{"compound": "francium europium silver bromide Fr₂EuAgBr₆", "space_group": "Fm-3m, cubic", "method": "r²SCAN+rVV10", "ΔEf [eV/atom]": -1.69}
{"compound": "lanthanum palladium zirconium sulfide La₂PdZrS₅", "space_group": "Cmc2₁, orthorhombic", "method": "r²SCAN", "ΔEf [eV/atom]": -1.97}
{"compound": "Na₃LiN₄O₁₂", "space_group": "R32, rhombohedral", "method": "r²SCAN", "ΔEf [eV/atom]": -0.97}
{"compound": "YPd3P2", "space_group": "C2/m", "method": "r²SCAN", "ΔEf [eV/atom]": -0.95}
{"compound": "Ca₅Sb₃F", "space_group": "I4/mcm, tetragonal", "method": "r²SCAN+rVV10", "ΔEf [eV/atom]": -1.76}
{"compound": "CoRh2GeO6", "space_group": "R3", "method": "r²SCAN+U", "ΔEf [eV/atom]": -1.32}
{"compound": "Ba₆GeS₂Cl₃", "space_group": "C2/m, monoclinic", "method": "r²SCAN+rVV10", "ΔEf [eV/atom]": -2.12}
{"compound": "K₃TeO₄F", "space_group": "P-43m, cubic", "method": "r²SCAN", "ΔEf [eV/atom]": -1.81}
{"compound": "rubidium potassium sodium hydride RbK₂NaH₄", "space_group": "Cmcm, orthorhombic", "method": "r²SCAN", "ΔEf [eV/atom]": -0.25}
{"compound": "intermetallic Mg₄AuGa", "space_group": "R-3m, rhombohedral", "method": "r²SCAN", "ΔEf [eV/atom]": -0.27}
{"compound": "potassium uranium tin telluride K₂USnTe₄", "space_group": "P2/m, monoclinic", "method": "r²SCAN+rVV10", "ΔEf [eV/atom]": -0.99}
{"compound": "intermetallic Ca₃Ru₂Zn₉", "space_group": "Immm, orthorhombic", "method": "r²SCAN", "ΔEf [eV/atom]": -0.23}